First-principles data

According to DFT-LDA, polar orthorhombic (Pca21) Hf₀.₅Zr₀.₅O₂ with Ge on 6.25% of the cation sites ((001) film at +2% biaxial strain, one quasi-random Hf15Zr15Ge2O64 cell, single domain, axis 1 the long one and 3 along the polarization as counted from fluorite) (remark: not checked against measurements) has a second-order elastic constant C11 of 256 GPa, a second-order elastic constant C22 of 363 GPa, a second-order elastic constant C33 of 353 GPa, a second-order elastic constant C23 of 127 GPa, a second-order elastic constant C13 of 87 GPa and a second-order elastic constant C12 of 85 GPa.
At the r2SCAN+rVV10 level, polar orthorhombic (Pca21) ZrO2 ((111) film at 0% biaxial strain, single domain, axis 1 the long one and 3 along the polarization as counted from fluorite) (remark: not checked against measurements) shows a second-order elastic constant C11 of 379 GPa, a second-order elastic constant C22 of 389 GPa, a second-order elastic constant C33 of 375 GPa, a second-order elastic constant C23 of 126 GPa, a second-order elastic constant C13 of 111 GPa and a second-order elastic constant C12 of 148 GPa.
At the r2SCAN+rVV10 level, In-substituted wurtzite GaN (4.17% cation-site substitution) (stress-free, one quasi-random Ga46In2N48 cell, single domain) (remark: not checked against measurements) shows a second-order elastic constant C11 of 356 GPa, a second-order elastic constant C12 of 135 GPa, a second-order elastic constant C13 of 99 GPa, a second-order elastic constant C33 of 393 GPa and a second-order elastic constant C44 of 94 GPa.
At the HSE06 hybrid DFT level, Y-substituted wurtzite AlN (16.7% cation-site substitution) (stress-free, one quasi-random Al40Y8N48 cell, single domain) (remark: not checked against measurements) shows a second-order elastic constant C11 of 319 GPa, a second-order elastic constant C12 of 139 GPa, a second-order elastic constant C13 of 119 GPa, a second-order elastic constant C33 of 287 GPa and a second-order elastic constant C44 of 98 GPa.
At the r2SCAN+rVV10 level, Y-substituted wurtzite Al₀.₆₇Sc₀.₃₃N (12.5% cation-site substitution) (stress-free, one quasi-random Al26Sc16Y6N48 cell, single domain) (remark: not checked against measurements) shows a second-order elastic constant C11 of 265 GPa, a second-order elastic constant C12 of 151 GPa, a second-order elastic constant C13 of 130 GPa, a second-order elastic constant C33 of 182 GPa and a second-order elastic constant C44 of 98 GPa.
At the GGA-PBEsol level, wurtzite Al0.67Sc0.33N with Zn on 12.5% of the cation sites and compensating vacancies on 4.17% of the N sites (stress-free, one quasi-random Al26Sc16Zn6N46 cell, single domain) (remark: not checked against measurements) shows a second-order elastic constant C11 of 251 GPa, a second-order elastic constant C12 of 135 GPa, a second-order elastic constant C13 of 116 GPa, a second-order elastic constant C33 of 162 GPa and a second-order elastic constant C44 of 86 GPa.
At the r2SCAN+rVV10 level, wurtzite-type GaN with calcium substituted on 8.33% and hafnium on 8.33% of the cation sites ((0001) film at -2% biaxial strain, one quasi-random Ga40Ca4Hf4N48 cell, single domain) (remark: not checked against measurements) shows a second-order elastic constant C11 of 322 GPa, a second-order elastic constant C12 of 156 GPa, a second-order elastic constant C13 of 118 GPa, a second-order elastic constant C33 of 338 GPa and a second-order elastic constant C44 of 72 GPa.
At the DFT-LDA level, B-substituted wurtzite Al₀.₆₇Sc₀.₃₃N (4.17% cation-site substitution) (stress-free, one quasi-random Al30Sc16B2N48 cell, single domain) (remark: not checked against measurements) shows a second-order elastic constant C11 of 298 GPa, a second-order elastic constant C12 of 156 GPa, a second-order elastic constant C13 of 140 GPa, a second-order elastic constant C33 of 188 GPa and a second-order elastic constant C44 of 104 GPa.